Q: What does r²SCAN give for Fe2Se3 (Cmcm)?
A: The max. atomic moment is 3.12 Bohr magnetons, the magnetisation μ0M is 0.00 T and the energy by which FM order is favored over the best competing order is -449 meV per magnetic atom.

Q: What does r²SCAN give for Sr2MnRhO6 (P2_1/c, monoclinic)?
A: The max. atomic moment is 2.44 Bohr magnetons, the magnetisation μ0M is 0.40 T and the magnitude of the spin polarization at the Fermi level is 100 %.

Q: What does r2SCAN+U give for CrMoCl6 (P-31m, trigonal)?
A: The max. atomic moment is 2.70 Bohr magnetons, the magnetisation μ0M is 0.00 T and the energy by which FM order is favored over the best competing order is -72 meV per magnetic atom.

Q: What does r2SCAN+rVV10 give for manganese(II) sulfide (P6_3/mmc, hexagonal)?
A: The max. atomic moment is 4.21 Bohr magnetons, the magnetisation μ0M is 0.00 T and the energy by which FM order is favored over the best competing order is -236 meV per magnetic atom.
Experimentally, MnS (α, Fm-3m) has an ordered moment of 5 μB (for Mn, 4.2 K).

Task: estimate the r²SCAN result for Rb4Fe10O17 (P1, triclinic).
Answer: max. atomic moment 3.83 Bohr magnetons, magnetisation μ0M 0.27 T and energy by which FM order is favored over the best competing order -396 meV per magnetic atom

Q: What does r²SCAN give for Na2NiCoO4 (P2/c)?
A: The max. atomic moment is 0.90 Bohr magnetons, the magnetisation μ0M is 0.00 T and the energy by which FM order is favored over the best competing order is -4 meV per magnetic atom.

Task: estimate the r²SCAN result for Ca2Os2O7 (Fd-3m).
Answer: max. atomic moment 1.41 Bohr magnetons and magnetisation μ0M 0.52 T

Q: What does r2SCAN+rVV10 give for Cs4FeO3 (P-1)?
A: The max. atomic moment is 3.11 Bohr magnetons, the magnetisation μ0M is 0.00 T and the energy by which FM order is favored over the best competing order is -3 meV per magnetic atom.